According to PBE0-D3(BJ)//ωB97X-D3(BJ), the dissociative attachment of a free electron to NbO(NH2) (gas phase, products Nb(NH2)⁻ and O) (remark: not checked against measurements) has a thermodynamic threshold energy at 0 K of 6.65 eV.

At the r2SCAN-D4//ωB97X-D3(BJ) level, the gas-phase ion-pair formation e⁻ + In(C5Me5)Me2 → In(C5Me5)Me⁺ + CH3⁻ + e⁻ (remark: not checked against measurements) shows a thermodynamic threshold energy at 0 K of 7.83 eV.

At the ωB97M-V//ωB97X-D3(BJ) level, the gas-phase dissociative ionization e⁻ + TaCl3(OEt) → TaCl2(OEt) + Cl⁺ + 2 e⁻ (remark: not checked against measurements; spin-contaminated) shows a thermodynamic threshold energy at 0 K of 17.21 eV.

According to B2GP-PLYP-D3(BJ)//ωB97X-D3(BJ), the electron-induced heterolytic cleavage ZrClI → ZrCl⁺ + I⁻ in the gas phase (remark: not checked against measurements) has a thermodynamic threshold energy at 0 K of 7.63 eV.

At the CCSD(T)//ωB97X-D3(BJ) level, the reaction GeH(OH)2(g) + e⁻ → GeH(OH)⁺(g) + OH(g) + 2e⁻ (remark: not checked against measurements) shows a thermodynamic threshold energy at 0 K of 11.85 eV.

According to B2GP-PLYP-D3(BJ)//ωB97X-D3(BJ), gas-phase negative ion formation via e⁻ + POF3 → POF2 + F⁻ (remark: not checked against measurements) has a thermodynamic threshold energy at 0 K of 2.62 eV.

At the PBE0-D3(BJ)//ωB97X-D3(BJ) level, the gas-phase dissociative ionization e⁻ + ZnCl2(PMe3) → ZnCl2⁺ + PMe3 + 2 e⁻ (remark: not checked against measurements) shows a thermodynamic threshold energy at 0 K of 12.57 eV.

According to ωB97M-V//ωB97X-D3(BJ), the dissociative attachment of a free electron to SnHCl (gas phase, products SnH⁻ and Cl) (remark: not checked against measurements) has a thermodynamic threshold energy at 0 K of 2.76 eV.

At the r2SCAN-D4//ωB97X-D3(BJ) level, the gas-phase dissociative electron attachment e⁻ + PMe2(NCO) → PMe2 + NCO⁻ (remark: not checked against measurements) shows a thermodynamic threshold energy at 0 K of 0.35 eV.

According to B2GP-PLYP-D3(BJ)//ωB97X-D3(BJ), the gas-phase ion-pair formation e⁻ + IrCl(PF3)2 → Ir(PF3)2⁺ + Cl⁻ + e⁻ (remark: not checked against measurements) has a thermodynamic threshold energy at 0 K of 8.54 eV.

According to PBE0-D3(BJ)//ωB97X-D3(BJ), the gas-phase dissociative ionization e⁻ + pyridazine → C4H3N2⁺ (SMILES [c]1ccnnc1) + H + 2 e⁻ has a thermodynamic threshold energy at 0 K of 12.92 eV.

According to B2GP-PLYP-D3(BJ)//ωB97X-D3(BJ), the gas-phase dissociative ionization e⁻ + AlH2(NHtBu) → AlH(NHtBu) + H⁺ + 2 e⁻ (remark: not checked against measurements) has a thermodynamic threshold energy at 0 K of 17.12 eV.

At the ωB97M-V//ωB97X-D3(BJ) level, the electron-induced heterolytic cleavage SiFClI2 → SiClI2⁺ + F⁻ in the gas phase (remark: not checked against measurements) shows a thermodynamic threshold energy at 0 K of 10.35 eV.

At the CCSD(T)//ωB97X-D3(BJ) level, the gas-phase EI fragmentation GeF2Cl + e⁻ → [GeF2]⁺ + Cl + 2e⁻ (remark: not checked against measurements) shows a thermodynamic threshold energy at 0 K of 13.16 eV.

At the PBE0-D3(BJ)//ωB97X-D3(BJ) level, the gas-phase EI fragmentation PtOCl + e⁻ → [PtCl]⁺ + O + 2e⁻ (remark: not checked against measurements; a ground state's spin is unsure) shows a thermodynamic threshold energy at 0 K of 13.42 eV.

According to r2SCAN-D4//ωB97X-D3(BJ), the gas-phase EI fragmentation (COF)2 + e⁻ → [OCFCO]⁺ + F + 2e⁻ (parent molecule: oxalyl fluoride) has a thermodynamic threshold energy at 0 K of 13.83 eV.